Within HSE06 on r²SCAN geometries, a Zn atom (neighbours O at 1.94, 1.95, 1.97 and 2.03 Å; H at 1.85 Å; nearest metal Zn at 2.70 Å; 1.85 Å from the defect) at interstitial H (charge 0; as H on metal; nearest metals Zn at 1.7 Å, Zn at 1.9 Å, In at 2.1 Å, In at 2.7 Å and Zn at 3.1 Å) in amorphous indium zinc oxide with an atomic In:Zn ratio of 1:3 (remark: a learned potential made the glass; the structure isn't a minimum in HSE06; the isotropic part lacks core polarization; this form is never the stable one in HSE06) is found to have an isotropic ⁶⁷Zn hyperfine coupling of -40.0 MHz, a principal ⁶⁷Zn hyperfine value (smallest in size) of -30.8 MHz, a principal ⁶⁷Zn hyperfine value (middle in size) of -42.1 MHz and a principal ⁶⁷Zn hyperfine value (largest in size) of -47.1 MHz. Within DFT-r2SCAN, the metal with the most spin at an O vacancy (charge +1) in amorphous InGaZnO_x (In/Ga/Zn molar ratio 1/1/4) (remark: not checked against measurements; a learned potential made the glass; the isotropic part lacks core polarization; such forms are almost never the stable ones; most sites may ionize in a larger cell) is found to have an isotropic ⁶⁷Zn hyperfine coupling (mean over 9 sites where that is Zn) of 290 MHz, an isotropic ⁶⁷Zn hyperfine coupling (lowest of 9 sites where that is Zn) of 220 MHz, an isotropic ⁶⁷Zn hyperfine coupling (highest of 9 sites where that is Zn) of 396 MHz and a scatter (1σ) of the isotropic ⁶⁷Zn hyperfine coupling (over 9 sites where that is Zn) of 68 MHz. A Zn atom (neighbours O at 1.88, 1.99 and 2.38 Å; nearest metal Ga at 3.11 Å; 1.89 Å from the defect) with the most spin in its sphere at an O vacancy (charge +1; the missing O was bonded to 1 Ga and 3 Zn; nearest metals Zn at 1.9 Å, Zn at 2.0 Å, Zn at 2.1 Å, Ga at 2.1 Å and Ga at 3.2 Å) in amorphous gallium zinc oxide with an atomic Ga:Zn ratio of 1:1 was studied in DFT-r2SCAN (remark: not checked against measurements; a learned potential made the glass; the isotropic part lacks core polarization; this form is never the stable one in HSE06), where its isotropic ⁶⁷Zn hyperfine coupling equals 376 MHz, its principal ⁶⁷Zn hyperfine value (smallest in size) equals 366 MHz, its principal ⁶⁷Zn hyperfine value (middle in size) equals 368 MHz and its principal ⁶⁷Zn hyperfine value (largest in size) equals 392 MHz. Within LAK on r²SCAN geometries, a Zn atom (neighbours O at 1.92, 1.96, 1.96 and 2.07 Å; H at 1.79 Å; nearest metal Zn at 2.93 Å; 1.79 Å from the defect) at interstitial H (charge 0; as H on metal; nearest metals Zn at 1.7 Å, Zn at 1.8 Å, In at 2.3 Å, In at 2.7 Å and Zn at 3.5 Å) in amorphous indium zinc oxide with an atomic In:Zn ratio of 1:2 (remark: a learned potential made the glass; the isotropic part lacks core polarization; this form is never the stable one in HSE06) is found to have an isotropic ⁶⁷Zn hyperfine coupling of -41.9 MHz, a principal ⁶⁷Zn hyperfine value (smallest in size) of -29.2 MHz, a principal ⁶⁷Zn hyperfine value (middle in size) of -40.9 MHz and a principal ⁶⁷Zn hyperfine value (largest in size) of -55.6 MHz. Within HSE06 on r²SCAN geometries, a Zn atom (neighbours O at 2.03, 2.06, 2.10, 2.13 and 2.22 Å; H at 1.83 Å; nearest metal Ga at 2.86 Å; 1.83 Å from the defect) at interstitial H (charge 0; as H on metal; nearest metals Zn at 1.7 Å, Zn at 1.8 Å, Ga at 2.9 Å, Zn at 3.4 Å and Zn at 3.5 Å) in a-InGaZnO4 (cooling rate 3 K/ps) (remark: a learned potential made the glass; the isotropic part lacks core polarization; this form is never the stable one in HSE06) is found to have an isotropic ⁶⁷Zn hyperfine coupling of -36.5 MHz, a principal ⁶⁷Zn hyperfine value (smallest in size) of -22.4 MHz, a principal ⁶⁷Zn hyperfine value (middle in size) of -42.1 MHz and a principal ⁶⁷Zn hyperfine value (largest in size) of -45.2 MHz. A Zn atom (neighbours O at 1.90, 1.94, 2.02 and 2.04 Å; nearest metal Ga at 2.88 Å; 4.12 Å from the defect) at interstitial H (charge 0; as H on metal; nearest metals Zn at 1.7 Å, In at 2.3 Å, Zn at 2.5 Å, Ga at 2.6 Å and Ga at 3.2 Å) in amorphous InGaZnO_x (In/Ga/Zn molar ratio 1/3/6) was studied in LAK on r²SCAN geometries (remark: a learned potential made the glass; the structure isn't a minimum in HSE06; the isotropic part lacks core polarization; this form is never the stable one in HSE06), where its isotropic ⁶⁷Zn hyperfine coupling equals 0.4 MHz, its principal ⁶⁷Zn hyperfine value (smallest in size) equals -0.7 MHz, its principal ⁶⁷Zn hyperfine value (middle in size) equals -4.4 MHz and its principal ⁶⁷Zn hyperfine value (largest in size) equals 6.3 MHz. A Zn atom (neighbours O at 1.90, 1.94, 2.04 and 2.16 Å; nearest metal Zn at 3.15 Å; 5.84 Å from the defect) at an O vacancy holding one H (charge 0; as H on metal; the missing O was bonded to 5 Zn; nearest metals Zn at 2.0 Å, Zn at 2.2 Å, Zn at 2.2 Å, Zn at 2.4 Å and Zn at 2.4 Å) in amorphous gallium zinc oxide with an atomic Ga:Zn ratio of 1:5 was studied in DFT-r2SCAN (remark: not checked against measurements; a learned potential made the glass; it may ionize in a larger cell; the isotropic part lacks core polarization; this form is never the stable one in HSE06), where its isotropic ⁶⁷Zn hyperfine coupling equals 23.8 MHz, its principal ⁶⁷Zn hyperfine value (smallest in size) equals 23.1 MHz, its principal ⁶⁷Zn hyperfine value (middle in size) equals 23.4 MHz and its principal ⁶⁷Zn hyperfine value (largest in size) equals 24.8 MHz. A Zn atom (neighbours O at 1.87, 1.94 and 2.00 Å; nearest metal In at 2.96 Å; 2.36 Å from the defect) at an O vacancy holding one H (charge 0; as H on metal; the missing O was bonded to 3 In; nearest metals In at 1.7 Å, Zn at 2.4 Å, In at 2.5 Å, Zn at 2.5 Å and Zn at 3.2 Å) in amorphous In-Zn oxide (In:Zn = 2:1) was studied in HSE06 on r²SCAN geometries (remark: not checked against measurements; a learned potential made the glass; the structure isn't a minimum in HSE06; it may ionize in a larger cell; the isotropic part lacks core polarization; this form is never the stable one in HSE06), where its isotropic ⁶⁷Zn hyperfine coupling equals -10.0 MHz, its principal ⁶⁷Zn hyperfine value (smallest in size) equals -3.4 MHz, its principal ⁶⁷Zn hyperfine value (middle in size) equals -11.1 MHz and its principal ⁶⁷Zn hyperfine value (largest in size) equals -15.6 MHz. A Zn atom (neighbours O at 1.90, 1.90 and 1.90 Å; H at 1.82 Å; nearest metal Zn at 3.02 Å; 1.82 Å from the defect) at interstitial H (charge 0; as H on metal; nearest metals Zn at 1.7 Å, Zn at 1.8 Å, In at 2.9 Å, In at 3.3 Å and In at 3.5 Å) in amorphous InGaZnO_x (In/Ga/Zn molar ratio 2/1/2) was studied in DFT-r2SCAN (remark: a learned potential made the glass; the structure isn't a minimum in HSE06; the isotropic part lacks core polarization; this form is never the stable one in HSE06), where its isotropic ⁶⁷Zn hyperfine coupling equals -21.7 MHz, its principal ⁶⁷Zn hyperfine value (smallest in size) equals -7.1 MHz, its principal ⁶⁷Zn hyperfine value (middle in size) equals -27.2 MHz and its principal ⁶⁷Zn hyperfine value (largest in size) equals -30.7 MHz. A Zn atom (neighbours O at 1.87, 1.97, 2.01, 2.24 and 2.34 Å; nearest metal Ga at 2.84 Å; 3.97 Å from the defect) at interstitial H (charge 0; as H on metal; nearest metals Zn at 1.8 Å, Zn at 1.9 Å, Zn at 2.8 Å, Zn at 3.1 Å and Ga at 3.3 Å) in amorphous gallium zinc oxide with an atomic Ga:Zn ratio of 2:1 was studied in DFT-r2SCAN (remark: a learned potential made the glass; the isotropic part lacks core polarization; this form is never the stable one in HSE06), where its isotropic ⁶⁷Zn hyperfine coupling equals 21.7 MHz, its principal ⁶⁷Zn hyperfine value (smallest in size) equals 18.8 MHz, its principal ⁶⁷Zn hyperfine value (middle in size) equals 20.1 MHz and its principal ⁶⁷Zn hyperfine value (largest in size) equals 26.3 MHz. Within LAK on r²SCAN geometries, a Zn atom (neighbours O at 1.90, 1.94 and 2.00 Å; nearest metal Ga at 2.85 Å; 1.85 Å from the defect) with the most spin in its sphere at an O vacancy (charge +1; the missing O was bonded to 1 Ga and 3 Zn; nearest metals Zn at 1.8 Å, Zn at 1.8 Å, Zn at 2.1 Å, Ga at 2.7 Å and In at 3.5 Å) in amorphous In-Ga-Zn oxide (In:Ga:Zn = 1:2:1) (remark: not checked against measurements; a learned potential made the glass; it may ionize in a larger cell; the isotropic part lacks core polarization; this form is never the stable one in HSE06) is found to have an isotropic ⁶⁷Zn hyperfine coupling of 247 MHz, a principal ⁶⁷Zn hyperfine value (smallest in size) of 235 MHz, a principal ⁶⁷Zn hyperfine value (middle in size) of 240 MHz and a principal ⁶⁷Zn hyperfine value (largest in size) of 265 MHz. A Zn atom (neighbours O at 1.99, 2.08, 2.13 and 2.23 Å; H at 1.74 Å; nearest metal In at 3.02 Å; 1.74 Å from the defect) at an O vacancy holding one H (charge 0; as H on metal; the missing O was bonded to 1 In and 3 Zn; nearest metals Zn at 1.7 Å, In at 1.9 Å, Zn at 2.1 Å, Zn at 2.6 Å and Zn at 3.5 Å) in amorphous InGaZnO_x (In/Ga/Zn molar ratio 1/1/2) was studied in HSE06 on r²SCAN geometries (remark: not checked against measurements; a learned potential made the glass; it may ionize in a larger cell; the isotropic part lacks core polarization; this form is never the stable one in HSE06), where its isotropic ⁶⁷Zn hyperfine coupling equals 72.0 MHz, its principal ⁶⁷Zn hyperfine value (smallest in size) equals 69.0 MHz, its principal ⁶⁷Zn hyperfine value (middle in size) equals 69.5 MHz and its principal ⁶⁷Zn hyperfine value (largest in size) equals 77.6 MHz. Within HSE06 on r²SCAN geometries, a Zn atom (neighbours O at 1.93, 1.94, 2.00 and 2.29 Å; nearest metal Zn at 2.91 Å; 1.99 Å from the defect) at an O vacancy (charge +1; the missing O was bonded to 1 Ga and 3 Zn; nearest metals Ga at 1.6 Å, Zn at 2.0 Å, Zn at 2.2 Å, Zn at 2.3 Å and Zn at 3.2 Å) in amorphous gallium zinc oxide with an atomic Ga:Zn ratio of 1:2 (remark: not checked against measurements; a learned potential made the glass; the isotropic part lacks core polarization; this form is never the stable one in HSE06) is found to have an isotropic ⁶⁷Zn hyperfine coupling of 27.3 MHz, a principal ⁶⁷Zn hyperfine value (smallest in size) of 23.4 MHz, a principal ⁶⁷Zn hyperfine value (middle in size) of 24.6 MHz and a principal ⁶⁷Zn hyperfine value (largest in size) of 33.9 MHz. A Zn atom (neighbours O at 1.88, 1.97 and 2.04 Å; nearest metal Zn at 2.82 Å; 2.09 Å from the defect) at an O vacancy (charge +1; the missing O was bonded to 1 In, 1 Ga and 2 Zn; nearest metals Zn at 2.1 Å, Zn at 2.1 Å, In at 2.5 Å, Ga at 2.9 Å and Ga at 3.2 Å) in amorphous In-Ga-Zn oxide (In:Ga:Zn = 3:1:2) was studied in DFT-r2SCAN (remark: not checked against measurements; a learned potential made the glass; it may ionize in a larger cell; the isotropic part lacks core polarization; this form is never the stable one in HSE06), where its isotropic ⁶⁷Zn hyperfine coupling equals 161 MHz, its principal ⁶⁷Zn hyperfine value (smallest in size) equals 154 MHz, its principal ⁶⁷Zn hyperfine value (middle in size) equals 155 MHz and its principal ⁶⁷Zn hyperfine value (largest in size) equals 174 MHz. A Zn atom (neighbours O at 1.91, 1.99, 2.04 and 2.18 Å; H at 1.73 Å; nearest metal Zn at 2.84 Å; 1.73 Å from the defect) at interstitial H (charge 0; as H on metal; nearest metals Zn at 1.7 Å, Zn at 1.8 Å, Zn at 2.9 Å, Zn at 3.2 Å and Zn at 3.2 Å) in amorphous In-Zn oxide (In:Zn = 1:5) was studied in HSE06 on r²SCAN geometries (remark: a learned potential made the glass; the isotropic part lacks core polarization; this form is never the stable one in HSE06), where its isotropic ⁶⁷Zn hyperfine coupling equals -31.0 MHz, its principal ⁶⁷Zn hyperfine value (smallest in size) equals -15.0 MHz, its principal ⁶⁷Zn hyperfine value (middle in size) equals -33.5 MHz and its principal ⁶⁷Zn hyperfine value (largest in size) equals -44.4 MHz. Within HSE06 on r²SCAN geometries, a Zn atom (neighbours O at 1.87, 1.95, 1.97 and 2.12 Å; nearest metal Zn at 2.87 Å; 4.55 Å from the defect) at interstitial H (charge 0; as H on metal; nearest metals In at 1.9 Å, Ga at 2.5 Å, In at 3.0 Å, Zn at 3.2 Å and In at 3.3 Å) in amorphous In-Ga-Zn oxide (In:Ga:Zn = 2:1:1) (remark: a learned potential made the glass; the structure isn't a minimum in HSE06; the isotropic part lacks core polarization; this form is never the stable one in HSE06) is found to have an isotropic ⁶⁷Zn hyperfine coupling of -5.5 MHz, a principal ⁶⁷Zn hyperfine value (smallest in size) of -3.7 MHz, a principal ⁶⁷Zn hyperfine value (middle in size) of -6.1 MHz and a principal ⁶⁷Zn hyperfine value (largest in size) of -6.7 MHz.